Computed values

monoclinic Sn2Ga2Zn2Sb5P in C2, No. 5 by PBEsol → volume per atom 28.7 A^3/atom